A Zn atom (bonded to 3 O; 3.21 Å from the defect) at an O vacancy (charge +2; the missing O was bonded to 2 In and 1 Zn; nearest metals Zn at 2.8 Å, In at 2.9 Å, Zn at 3.2 Å, In at 3.3 Å and Ga at 3.6 Å) in amorphous InGaZnO4 with a low mass density of 5.53 g cm⁻³ was studied in HSE06 on r2SCAN geometries (remark: such values missed their lab check; a learned potential made the glass), where its quadrupole coupling C_Q of ⁶⁷Zn equals 48.2 MHz.